Q: What does r2SCAN meta-GGA give for tetragonal La$_2$Zn$_3$Al$_5$ (P4mm) (spin-orbit: if heavy)?
A: The lowest principal value of ρ$_e$-ph at room temperature from r2SCAN with any correction for spin-orbit interaction is 17.96 μΩ-cm, the r2SCAN electrical resistivity anisotropy ratio (max/min, including any SOC correction) is 2.87, the electrical resistivity due to phonon scattering at 77 K in the Ziman approximation, using r2SCAN with any correction for spin-orbit interaction is 3.34 μΩ-cm, the phonon-limited TCR at room temperature (r2SCAN, including any SOC correction) is 0.371 % per K, the τ$_{Drude}$ (300 K, r2SCAN, SOC-corrected where applicable) is 16.8 fs and the ħω_p (r2SCAN, incl. any SOC correction) is 3.56 eV.

Q: What does r2SCAN meta-GGA give for hexagonal Ba$_3$PdSi$_5$ (P$\bar{6}$2m) (spin-orbit: if heavy)?
A: The lowest principal value of ρ$_e$-ph at room temperature from r2SCAN with any correction for spin-orbit interaction is 127.37 μΩ-cm, the r2SCAN electrical resistivity anisotropy ratio (max/min, including any SOC correction) is 1.64, the electrical resistivity due to phonon scattering at 77 K in the Ziman approximation, using r2SCAN with any correction for spin-orbit interaction is 22.98 μΩ-cm, the phonon-limited TCR at room temperature (r2SCAN, including any SOC correction) is 0.365 % per K, the τ$_{Drude}$ (300 K, r2SCAN, SOC-corrected where applicable) is 8.1 fs and the ħω_p (r2SCAN, incl. any SOC correction) is 2.03 eV.

Q: What does r2SCAN meta-GGA give for orthorhombic Ti$_2$BeB$_3$ (Imma) (spin-orbit: if heavy)?
A: The lowest principal value of ρ$_e$-ph at room temperature from r2SCAN with any correction for spin-orbit interaction is 14.03 μΩ-cm, the r2SCAN electrical resistivity anisotropy ratio (max/min, including any SOC correction) is 1.44, the electrical resistivity due to phonon scattering at 77 K in the Ziman approximation, using r2SCAN with any correction for spin-orbit interaction is 0.74 μΩ-cm, the phonon-limited (1/ρ)(dρ/dT) at room temperature is 0.494 % per K, the τ$_{Drude}$ (300 K, r2SCAN, SOC-corrected where applicable) is 19.4 fs and the ħω_p (r2SCAN, incl. any SOC correction) is 3.92 eV.

Q: What does r2SCAN meta-GGA give for cubic Cu$_3$Zn (Pm$\bar{3}$m) (spin-orbit: if heavy)?
A: The lowest principal value of ρ$_e$-ph at room temperature from r2SCAN with any correction for spin-orbit interaction is 3.02 μΩ-cm, the r2SCAN electrical resistivity anisotropy ratio (max/min, including any SOC correction) is 1.00, the electrical resistivity due to phonon scattering at 77 K in the Ziman approximation, using r2SCAN with any correction for spin-orbit interaction is 0.48 μΩ-cm, the phonon-limited TCR at room temperature (r2SCAN, including any SOC correction) is 0.359 % per K, the τ$_{Drude}$ (300 K, r2SCAN, SOC-corrected where applicable) is 20.0 fs and the ħω_p (r2SCAN, incl. any SOC correction) is 9.00 eV.

Task: estimate the r2SCAN meta-GGA result for tetragonal ordered YGa$_{0.5}$Al$_{2.5}$ (P4/mmm) (spin-orbit: if heavy).
Answer: lowest principal value of ρ$_e$-ph at room temperature from r2SCAN with any correction for spin-orbit interaction 10.75 μΩ-cm, r2SCAN electrical resistivity anisotropy ratio (max/min, including any SOC correction) 1.02, electrical resistivity due to phonon scattering at 77 K in the Ziman approximation, using r2SCAN with any correction for spin-orbit interaction 1.35 μΩ-cm, phonon-limited TCR at room temperature (r2SCAN, including any SOC correction) 0.377 % per K, τ$_{Drude}$ (300 K, r2SCAN, SOC-corrected where applicable) 13.0 fs and ħω_p (r2SCAN, incl. any SOC correction) 5.88 eV

Q: What does r2SCAN meta-GGA give for cubic KCaCu$_2$H$_6$ (Fm$\bar{3}$m) (spin-orbit: if heavy)?
A: The lowest principal value of ρ$_e$-ph at room temperature from r2SCAN with any correction for spin-orbit interaction is 17.73 μΩ-cm, the r2SCAN electrical resistivity anisotropy ratio (max/min, including any SOC correction) is 1.00, the electrical resistivity due to phonon scattering at 77 K in the Ziman approximation, using r2SCAN with any correction for spin-orbit interaction is 0.94 μΩ-cm, the phonon-limited (1/ρ)(dρ/dT) at room temperature is 0.629 % per K, the τ$_{Drude}$ (300 K, r2SCAN, SOC-corrected where applicable) is 12.9 fs and the ħω_p (r2SCAN, incl. any SOC correction) is 4.62 eV.

Q: What does r2SCAN meta-GGA give for Sc2ZnB6 (P6/mmm) (spin-orbit: if heavy)?
A: The lowest principal value of ρ$_e$-ph at room temperature from r2SCAN with any correction for spin-orbit interaction is 8.91 μΩ-cm, the r2SCAN electrical resistivity anisotropy ratio (max/min, including any SOC correction) is 4.92, the electrical resistivity due to phonon scattering at 77 K in the Ziman approximation, using r2SCAN with any correction for spin-orbit interaction is 0.93 μΩ-cm, the phonon-limited (1/ρ)(dρ/dT) at room temperature is 0.554 % per K, the τ$_{Drude}$ (300 K, r2SCAN, SOC-corrected where applicable) is 16.0 fs and the ħω_p (r2SCAN, incl. any SOC correction) is 4.01 eV.

Q: What does r2SCAN meta-GGA give for ScTi2B2N2 (R-3m) (spin-orbit: if heavy)?
A: The lowest principal value of ρ$_e$-ph at room temperature from r2SCAN with any correction for spin-orbit interaction is 11.01 μΩ-cm, the r2SCAN electrical resistivity anisotropy ratio (max/min, including any SOC correction) is 1.78, the resistivity due to phonon scattering at 77 K, calculated with Ziman's formula is 0.44 μΩ-cm, the phonon-limited TCR at room temperature (r2SCAN, including any SOC correction) is 0.510 % per K, the τ$_{Drude}$ (300 K, r2SCAN, SOC-corrected where applicable) is 18.2 fs and the ħω_p (r2SCAN, incl. any SOC correction) is 4.57 eV.

Q: What does r2SCAN meta-GGA give for tetragonal NiCu$_2$Zn (P4/mmm) (spin-orbit: if heavy)?
A: The lowest principal value of ρ$_e$-ph at room temperature from r2SCAN with any correction for spin-orbit interaction is 3.29 μΩ-cm, the r2SCAN electrical resistivity anisotropy ratio (max/min, including any SOC correction) is 2.22, the electrical resistivity due to phonon scattering at 77 K in the Ziman approximation, using r2SCAN with any correction for spin-orbit interaction is 0.59 μΩ-cm, the phonon-limited TCR at room temperature (r2SCAN, including any SOC correction) is 0.364 % per K, the τ$_{Drude}$ (300 K, r2SCAN, SOC-corrected where applicable) is 34.2 fs and the ħω_p (r2SCAN, incl. any SOC correction) is 5.96 eV.

Task: estimate the r2SCAN meta-GGA result for hexagonal MgTiB$_4$ (P6/mmm) (spin-orbit: if heavy).
Answer: lowest principal value of ρ$_e$-ph at room temperature from r2SCAN with any correction for spin-orbit interaction 6.26 μΩ-cm, r2SCAN electrical resistivity anisotropy ratio (max/min, including any SOC correction) 1.15, electrical resistivity due to phonon scattering at 77 K in the Ziman approximation, using r2SCAN with any correction for spin-orbit interaction 0.16 μΩ-cm, phonon-limited TCR at room temperature (r2SCAN, including any SOC correction) 0.587 % per K, τ$_{Drude}$ (300 K, r2SCAN, SOC-corrected where applicable) 35.6 fs and ħω_p (r2SCAN, incl. any SOC correction) 4.48 eV

Q: What does r2SCAN meta-GGA give for tetragonal V$_4$MoC$_4$ (I4/m) (spin-orbit: if heavy)?
A: The lowest principal value of ρ$_e$-ph at room temperature from r2SCAN with any correction for spin-orbit interaction is 41.09 μΩ-cm, the r2SCAN electrical resistivity anisotropy ratio (max/min, including any SOC correction) is 1.01, the electrical resistivity due to phonon scattering at 77 K in the Ziman approximation, using r2SCAN with any correction for spin-orbit interaction is 3.81 μΩ-cm, the phonon-limited (1/ρ)(dρ/dT) at room temperature is 0.442 % per K, the τ$_{Drude}$ (300 K, r2SCAN, SOC-corrected where applicable) is 9.0 fs and the ħω_p (r2SCAN, incl. any SOC correction) is 3.63 eV.

Q: What does r2SCAN meta-GGA give for Ca3AsSe (P3m1) (spin-orbit: if heavy)?
A: The lowest principal value of ρ$_e$-ph at room temperature from r2SCAN with any correction for spin-orbit interaction is 106.10 μΩ-cm, the r2SCAN electrical resistivity anisotropy ratio (max/min, including any SOC correction) is 15.14, the electrical resistivity due to phonon scattering at 77 K in the Ziman approximation, using r2SCAN with any correction for spin-orbit interaction is 32.15 μΩ-cm, the phonon-limited TCR at room temperature (r2SCAN, including any SOC correction) is 0.345 % per K, the τ$_{Drude}$ (300 K, r2SCAN, SOC-corrected where applicable) is 11.9 fs and the ħω_p (r2SCAN, incl. any SOC correction) is 1.63 eV.

Q: What does r2SCAN meta-GGA give for hexagonal titanium phosphide (P6$_3$/mmc) (spin-orbit: if heavy)?
A: The lowest principal value of ρ$_e$-ph at room temperature from r2SCAN with any correction for spin-orbit interaction is 24.41 μΩ-cm, the r2SCAN electrical resistivity anisotropy ratio (max/min, including any SOC correction) is 1.47, the electrical resistivity due to phonon scattering at 77 K in the Ziman approximation, using r2SCAN with any correction for spin-orbit interaction is 2.09 μΩ-cm, the phonon-limited TCR at room temperature (r2SCAN, including any SOC correction) is 0.414 % per K, the τ$_{Drude}$ (300 K, r2SCAN, SOC-corrected where applicable) is 21.8 fs and the ħω_p (r2SCAN, incl. any SOC correction) is 2.86 eV.

Q: What does r2SCAN meta-GGA give for Zr3Si4Se (Pmmn) (spin-orbit: if heavy)?
A: The lowest principal value of ρ$_e$-ph at room temperature from r2SCAN with any correction for spin-orbit interaction is 25.99 μΩ-cm, the r2SCAN electrical resistivity anisotropy ratio (max/min, including any SOC correction) is 4.84, the resistivity due to phonon scattering at 77 K, calculated with Ziman's formula is 3.39 μΩ-cm, the phonon-limited TCR at room temperature (r2SCAN, including any SOC correction) is 0.405 % per K, the τ$_{Drude}$ (300 K, r2SCAN, SOC-corrected where applicable) is 15.1 fs and the ħω_p (r2SCAN, incl. any SOC correction) is 2.92 eV.

Q: What does r2SCAN meta-GGA give for Sc3ZrN4 (Pm-3m) (spin-orbit: if heavy)?
A: The lowest principal value of ρ$_e$-ph at room temperature from r2SCAN with any correction for spin-orbit interaction is 11.74 μΩ-cm, the r2SCAN electrical resistivity anisotropy ratio (max/min, including any SOC correction) is 1.00, the resistivity due to phonon scattering at 77 K, calculated with Ziman's formula is 0.45 μΩ-cm, the phonon-limited TCR at room temperature (r2SCAN, including any SOC correction) is 0.523 % per K, the τ$_{Drude}$ (300 K, r2SCAN, SOC-corrected where applicable) is 16.9 fs and the ħω_p (r2SCAN, incl. any SOC correction) is 4.96 eV.

Task: estimate the r2SCAN meta-GGA result for NiCuBe2 (Fm-3m) (spin-orbit: if heavy).
Answer: lowest principal value of ρ$_e$-ph at room temperature from r2SCAN with any correction for spin-orbit interaction 5.26 μΩ-cm, r2SCAN electrical resistivity anisotropy ratio (max/min, including any SOC correction) 1.00, electrical resistivity due to phonon scattering at 77 K in the Ziman approximation, using r2SCAN with any correction for spin-orbit interaction 0.59 μΩ-cm, phonon-limited TCR at room temperature (r2SCAN, including any SOC correction) 0.412 % per K, τ$_{Drude}$ (300 K, r2SCAN, SOC-corrected where applicable) 12.7 fs and ħω_p (r2SCAN, incl. any SOC correction) 8.56 eV

Q: What does r2SCAN meta-GGA give for NbGaSi (Cmcm) (spin-orbit: if heavy)?
A: The lowest principal value of ρ$_e$-ph at room temperature from r2SCAN with any correction for spin-orbit interaction is 10.30 μΩ-cm, the r2SCAN electrical resistivity anisotropy ratio (max/min, including any SOC correction) is 2.70, the electrical resistivity due to phonon scattering at 77 K in the Ziman approximation, using r2SCAN with any correction for spin-orbit interaction is 1.72 μΩ-cm, the phonon-limited TCR at room temperature (r2SCAN, including any SOC correction) is 0.397 % per K, the τ$_{Drude}$ (300 K, r2SCAN, SOC-corrected where applicable) is 25.4 fs and the ħω_p (r2SCAN, incl. any SOC correction) is 3.36 eV.

Task: estimate the r2SCAN meta-GGA result for rhombohedral La$_2$MgSi$_2$S$_2$ (R$\bar{3}$m) (spin-orbit: if heavy).
Answer: lowest principal value of ρ$_e$-ph at room temperature from r2SCAN with any correction for spin-orbit interaction 18.51 μΩ-cm, r2SCAN electrical resistivity anisotropy ratio (max/min, including any SOC correction) 53.50, electrical resistivity due to phonon scattering at 77 K in the Ziman approximation, using r2SCAN with any correction for spin-orbit interaction 3.35 μΩ-cm, phonon-limited TCR at room temperature (r2SCAN, including any SOC correction) 0.404 % per K, τ$_{Drude}$ (300 K, r2SCAN, SOC-corrected where applicable) 12.2 fs and ħω_p (r2SCAN, incl. any SOC correction) 3.82 eV

Task: estimate the r2SCAN meta-GGA result for tetragonal KRh$_2$As$_2$ (I4/mmm) (spin-orbit: if heavy).
Answer: lowest principal value of ρ$_e$-ph at room temperature from r2SCAN with any correction for spin-orbit interaction 16.91 μΩ-cm, r2SCAN electrical resistivity anisotropy ratio (max/min, including any SOC correction) 8.38, electrical resistivity due to phonon scattering at 77 K in the Ziman approximation, using r2SCAN with any correction for spin-orbit interaction 3.88 μΩ-cm, phonon-limited TCR at room temperature (r2SCAN, including any SOC correction) 0.360 % per K, Drude relaxation time at room temperature 17.7 fs and ħω_p (r²SCAN) 3.40 eV

Q: What does r2SCAN meta-GGA give for La3RhO (Pnma) (spin-orbit: if heavy)?
A: The lowest principal value of ρ$_e$-ph at room temperature from r2SCAN with any correction for spin-orbit interaction is 284.40 μΩ-cm, the r2SCAN electrical resistivity anisotropy ratio (max/min, including any SOC correction) is 1.52, the electrical resistivity due to phonon scattering at 77 K in the Ziman approximation, using r2SCAN with any correction for spin-orbit interaction is 73.51 μΩ-cm, the phonon-limited TCR at room temperature (r2SCAN, including any SOC correction) is 0.343 % per K, the τ$_{Drude}$ (300 K, r2SCAN, SOC-corrected where applicable) is 5.1 fs and the ħω_p (r2SCAN, incl. any SOC correction) is 1.69 eV.

Task: estimate the r2SCAN meta-GGA result for tetragonal ScCoGa$_2$Al$_{11}$ (P4mm) (spin-orbit: if heavy).
Answer: lowest principal value of ρ$_e$-ph at room temperature from r2SCAN with any correction for spin-orbit interaction 6.46 μΩ-cm, r2SCAN electrical resistivity anisotropy ratio (max/min, including any SOC correction) 4.81, electrical resistivity due to phonon scattering at 77 K in the Ziman approximation, using r2SCAN with any correction for spin-orbit interaction 1.01 μΩ-cm, phonon-limited TCR at room temperature (r2SCAN, including any SOC correction) 0.387 % per K, τ$_{Drude}$ (300 K, r2SCAN, SOC-corrected where applicable) 15.3 fs and ħω_p (r2SCAN, incl. any SOC correction) 6.04 eV

Task: estimate the r2SCAN meta-GGA result for orthorhombic Ti$_5$VGe$_{12}$ (F222) (spin-orbit: if heavy).
Answer: lowest principal value of ρ$_e$-ph at room temperature from r2SCAN with any correction for spin-orbit interaction 17.02 μΩ-cm, r2SCAN electrical resistivity anisotropy ratio (max/min, including any SOC correction) 1.15, electrical resistivity due to phonon scattering at 77 K in the Ziman approximation, using r2SCAN with any correction for spin-orbit interaction 2.16 μΩ-cm, phonon-limited TCR at room temperature (r2SCAN, including any SOC correction) 0.379 % per K, τ$_{Drude}$ (300 K, r2SCAN, SOC-corrected where applicable) 16.5 fs and ħω_p (r2SCAN, incl. any SOC correction) 4.08 eV

Q: What does r2SCAN meta-GGA give for Sc3TiN4 (Cmmm) (spin-orbit: if heavy)?
A: The lowest principal value of ρ$_e$-ph at room temperature from r2SCAN with any correction for spin-orbit interaction is 13.56 μΩ-cm, the r2SCAN electrical resistivity anisotropy ratio (max/min, including any SOC correction) is 1.18, the electrical resistivity due to phonon scattering at 77 K in the Ziman approximation, using r2SCAN with any correction for spin-orbit interaction is 0.73 μΩ-cm, the phonon-limited (1/ρ)(dρ/dT) at room temperature is 0.494 % per K, the τ$_{Drude}$ (300 K, r2SCAN, SOC-corrected where applicable) is 14.9 fs and the ħω_p (r2SCAN, incl. any SOC correction) is 4.69 eV.

Q: What does r2SCAN meta-GGA give for orthorhombic CoNi$_2$Si$_6$ (Cmcm) (spin-orbit: if heavy)?
A: The lowest principal value of ρ$_e$-ph at room temperature from r2SCAN with any correction for spin-orbit interaction is 6.09 μΩ-cm, the r2SCAN electrical resistivity anisotropy ratio (max/min, including any SOC correction) is 1.10, the electrical resistivity due to phonon scattering at 77 K in the Ziman approximation, using r2SCAN with any correction for spin-orbit interaction is 0.53 μΩ-cm, the phonon-limited TCR at room temperature (r2SCAN, including any SOC correction) is 0.426 % per K, the τ$_{Drude}$ (300 K, r2SCAN, SOC-corrected where applicable) is 29.4 fs and the ħω_p (r2SCAN, incl. any SOC correction) is 5.15 eV.